Computed values

r²SCAN+rVV10 gives Al on N's site in free-standing monolayer h-BN (remark: the same atoms are lower as another defect; such values missed their lab check) a transition level above valence band (+1/0) of 0.97 eV, a transition level relative to the vacuum level (+1/0) of -5.07 eV, a transition level above valence band (0/-1) of 3.77 eV and a transition level relative to the vacuum level (0/-1) of -2.27 eV.

r²SCAN gives the Σ5 (430)/(100)[001] asymmetric tilt grain boundary in rock-salt TiN a shortest N-N distance of 2.77 Å, a shortest N-Ti distance of 1.94 Å and a shortest Ti-Ti distance of 2.82 Å.

rev-vdW-DF2 gives C in place of one Co atom 0.9 Å below the Co/Si-terminated CoSi(100) surface (C relaxes off the site) (remark: this method missed its lab check on pure metals; the clean slab may be magnetic) a substitution energy (C taken from gaseous CH4 minus 2 H2, Co returned to ferromagnetic solid Co) of 3.94 eV.

rev-vdW-DF2//r²SCAN+rVV10 predicts that the etch step (*Si)2(*SiH)SiH + H2O(g) + H2O(g) → (*Si)(*SiH)SiH(OH) + *SiH + H2O(g) (H2O breaking the Si-Si back bond, with a second H2O as the proton's relay) on Si(100)-(2×1), with one H on each dimer atom (1.18 nm² cell) (remark: not checked against measurements) has a co-adsorption energy of both molecules before reaction (negative if bound) of -0.56 eV, a reaction energy (from the separated reactants to the separated products) of -0.01 eV, a reaction energy (from the separated reactants to the adsorbed products, before desorption) of -0.36 eV and a desorption energy of the gaseous product of 0.35 eV.

HSE06-D3(BJ)//r²SCAN+rVV10 gives the ligand transfer F* + Hacac → acac* + HF, which hands acac to a top Hf atom (originally bonded to 6 F) on amorphous HfF4 model (1.39 nm² surface cell) (remark: r2SCAN+rVV10 missed its lab check on barriers; a higher saddle may lie on the way; one site of one small amorphous model) an activation barrier (from the adsorbed state) of 0.83 eV, a transition-state energy (relative to the separated reactants) of -0.86 eV, a reverse barrier (from the adsorbed products) of 0.17 eV and an overall barrier (largest rise from any state to a later one, desorption included) of 0.87 eV.

r²SCAN ΔSCF on r²SCAN+rVV10 geometries gives an O atom (in CH2O2; bonded to H and C) of reacted HCOOH (turned into C2H5O2 (with CH3 from the slab, on Si)) on amorphous SiO2 with 4.1 Si-CH3 per nm² (coverage 0.69 per nm²) (remark: not checked against measurements; one small patch, and a learned potential made the glass; other products may be lower) a core-level O 1s binding-energy shift (relative to O bonded to H and C in gaseous HCOOH) of -2.56 eV, an initial-state part of the O 1s shift (relative to O bonded to H and C in gaseous HCOOH) of -1.37 eV and a final-state (screening) part of the O 1s shift (relative to O bonded to H and C in gaseous HCOOH) of -1.19 eV.

optB88-vdW//rev-vdW-DF2 gives B2 adsorbed on Al/Ni-terminated NiAl(110) (remark: the same calculation in rev-vdW-DF2 missed its lab check; the surface itself rearranges) a formation energy (against BH3(g) and H2(g)) of -0.54 eV.

HSE06 on r²SCAN geometries predicts that an O atom (bonded to 1 In, 1 Ga and 1 Zn; 2.87 Å from the defect) at interstitial H (charge -1; as H on metal; nearest metals Ga at 1.6 Å, Ga at 2.1 Å, Zn at 3.3 Å, In at 3.3 Å and Ga at 3.3 Å) in InGaZnO4 with an amorphous structure (remark: such values missed their lab check; a learned potential made the glass; usually not the lowest form at this charge) has a quadrupole coupling C_Q of ¹⁷O of 5.03 MHz.